Simulation summary

Compound & Case & Method & Remark & Result \\
\hline
ZrO2 in the polar orthorhombic Pca2_1 structure with Y replacing 6.25% and Ge replacing 3.12% of the cations, charge-balanced by vacancies on 1.56% of the O sites & zero stress, single Zr29Y2GeO63 SQS, single domain, axis 1 ∥ long axis, axis 3 ∥ P (fluorite reference) & r2SCAN meta-GGA & not checked against measurements; functionals disagree widely & piezoelectric constant e33 -0.89 C/m² \\
Mg,O-codoped wurtzite Al0.67Sc0.33N with 4.17% of the cation sites occupied by Mg and 4.17% of the anion sites by O & cell and ions relaxed to zero stress, one Al30Sc16Mg2N46O2 SQS cell, single ferroelectric domain & r²SCAN+rVV10 & not checked against measurements & piezoelectric constant e33 2.86 C/m²; piezoelectric constant e31 -0.81 C/m²; piezoelectric constant e15 -0.23 C/m²; piezoelectric constant e31,f of a clamped film -2.86 C/m² \\
Ba-doped polar orthorhombic Hf0.5Zr0.5O2 (Pca2₁) with Ba on 3.12% of cation sites and charge-compensating vacancies on 1.56% of O sites & one Zr16Hf15BaO63 quasi-random supercell as a single-domain (001) film, equibiaxial strain of 0%, Voigt axes set with 1 on the long axis and 3 on the polarization vector counted from the fluorite structure & r2SCAN meta-GGA & not checked against measurements & piezoelectric constant e33 -1.35 C/m²; piezoelectric constant e31 -1.87 C/m²; piezoelectric constant e32 -1.79 C/m²; piezoelectric constant e15 -0.32 C/m²; piezoelectric constant e24 0.59 C/m² \\
Gd-doped polar orthorhombic HfO2 (Pca2₁) with Gd on 6.25% of cation sites and charge-compensating vacancies on 1.56% of O sites & one Hf30Gd2O63 quasi-random supercell as a single-domain (001) film, equibiaxial strain of +3%, Voigt axes set with 1 on the long axis and 3 on the polarization vector counted from the fluorite structure & GGA-PBEsol & not checked against measurements & piezoelectric constant e33 -2.65 C/m²; piezoelectric constant e31 -4.51 C/m²; piezoelectric constant e32 -2.47 C/m²; piezoelectric constant e15 -0.88 C/m²; piezoelectric constant e24 0.23 C/m² \\
wurtzite GaN with Sc on 25% of the cation sites, with the dopants filling adjacent basal planes in turn & stress-free, Ga36Sc12N48 cell, single domain & HSE06 hybrid DFT & not checked against measurements & piezoelectric constant e33 0.80 C/m²; piezoelectric constant e31 -0.33 C/m²; piezoelectric constant e15 -0.39 C/m²; piezoelectric constant e31,f of a clamped film -0.59 C/m² \\
Ca-doped polar orthorhombic HfO2 (Pca2₁) with Ca on 6.25% of cation sites and charge-compensating vacancies on 3.12% of O sites & one Hf30Ca2O62 quasi-random supercell as a single-domain (001) film, equibiaxial strain of -2%, Voigt axes set with 1 on the long axis and 3 on the polarization vector counted from the fluorite structure & GGA-PBEsol & not checked against measurements & piezoelectric constant e33 -0.61 C/m²; piezoelectric constant e31 -0.41 C/m²; piezoelectric constant e32 -1.42 C/m²; piezoelectric constant e15 0.04 C/m²; piezoelectric constant e24 0.68 C/m² \\
wurtzite ZnO doped with Li on 8.33% of cation sites and charge-compensated by vacancies on 4.17% of the O sites & cell and ions relaxed to zero stress, one Zn44Li4O46 SQS cell, single ferroelectric domain & GGA-PBEsol & not checked against measurements & piezoelectric constant e33 1.23 C/m²; piezoelectric constant e31 -0.55 C/m²; piezoelectric constant e15 -0.44 C/m²; piezoelectric constant e31,f of a clamped film -1.16 C/m² \\
polar orthorhombic (Pca21) Hf0.5Zr0.5O2 with La on 12.5% of the cation sites and Ta on 12.5% of the cation sites & stress-free, one quasi-random Hf12Zr12La4Ta4O64 cell, single domain, axis 1 the long one and 3 along the polarization as counted from fluorite & GGA-PBEsol & not checked against measurements; the polar phase is strongly distorted & piezoelectric constant e33 -3.13 C/m²; piezoelectric constant e31 -2.59 C/m²; piezoelectric constant e32 -2.64 C/m²; piezoelectric constant e15 -0.32 C/m²; piezoelectric constant e24 1.30 C/m² \\
wurtzite-type AlN with zinc substituted on 16.7% and hafnium on 16.7% of the cation sites & (0001) film, +3% epitaxial strain, one Al32Zn8Hf8N48 SQS supercell, single-domain state & r²SCAN+rVV10 & not checked against measurements & piezoelectric constant e33 3.04 C/m²; piezoelectric constant e31 -0.49 C/m²; piezoelectric constant e15 -0.11 C/m²; piezoelectric constant e31,f of a clamped film -2.30 C/m² \\
wz-AlN with La on 25% of all cation sites, ordered into alternate cation layers along c & Al36La12N48 supercell, cell relaxed to zero stress, no domain walls & DFT-LDA & not checked against measurements & piezoelectric constant e33 0.93 C/m²; piezoelectric constant e31 -0.45 C/m²; piezoelectric constant e15 -0.66 C/m²; piezoelectric constant e31,f of a clamped film -0.78 C/m² \\
Pca21-phase Hf0.5Zr0.5O2 with yttrium on 6.25% of its cation sites, 1.56% of its O sites vacant to compensate and a further 3.12% vacant without compensation & zero stress, single Hf15Zr15Y2O61 SQS, single domain, axis 1 ∥ long axis, axis 3 ∥ P (fluorite reference) & HSE06 hybrid DFT & not checked against measurements & piezoelectric constant e33 -1.36 C/m²; piezoelectric constant e31 -1.36 C/m²; piezoelectric constant e32 -1.34 C/m²; piezoelectric constant e15 -0.24 C/m²; piezoelectric constant e24 0.53 C/m² \\
Pca2₁ HfO2 & (001) film, equibiaxial strain -2%, single domain, long axis labelled 1, polarization axis labelled 3 with its sense taken from the fluorite parent & r²SCAN+rVV10 & not checked against measurements & piezoelectric constant e33 -0.82 C/m²; piezoelectric constant e31 -0.92 C/m²; piezoelectric constant e32 -1.48 C/m²; piezoelectric constant e15 -0.04 C/m²; piezoelectric constant e24 0.77 C/m² \\
polar orthorhombic (Pca21) HfO2 with La on 12.5% of the cation sites and compensating vacancies on 3.12% of the O sites & (111) film at 0% biaxial strain, one quasi-random Hf28La4O62 cell, single domain, axis 1 the long one and 3 along the polarization as counted from fluorite & r2SCAN meta-GGA & not checked against measurements & piezoelectric constant e33 -0.32 C/m²; piezoelectric constant e31 -1.16 C/m²; piezoelectric constant e32 -1.08 C/m²; piezoelectric constant e15 -0.23 C/m²; piezoelectric constant e24 0.57 C/m² \\
wz-Al0.75Sc0.25N with a cation-site Y concentration of 4.17% & cell and ions relaxed to zero stress, one Al34Sc12Y2N48 SQS cell, single ferroelectric domain & r2SCAN meta-GGA & not checked against measurements & piezoelectric constant e33 2.17 C/m²; piezoelectric constant e31 -0.70 C/m²; piezoelectric constant e15 -0.28 C/m²; piezoelectric constant e31,f of a clamped film -1.82 C/m² \\
Sc-doped wurtzite AlN (25% of cations replaced), dopants in full columns along [0001] & Al36Sc12N48 supercell, cell relaxed to zero stress, no domain walls & HSE06 hybrid DFT & - & piezoelectric constant e33 2.23 C/m²; piezoelectric constant e31 -0.71 C/m²; piezoelectric constant e15 -0.27 C/m²; piezoelectric constant e31,f of a clamped film -1.81 C/m² \\
wurtzite AlN with Ca on 8.33% of the cation sites and V on 4.17% of the cation sites & stress-free, one quasi-random Al42Ca4V2N48 cell, single domain & DFT-LDA & not checked against measurements & piezoelectric constant e33 1.76 C/m²; piezoelectric constant e31 -0.63 C/m²; piezoelectric constant e15 -0.35 C/m²; piezoelectric constant e31,f of a clamped film -1.36 C/m² \\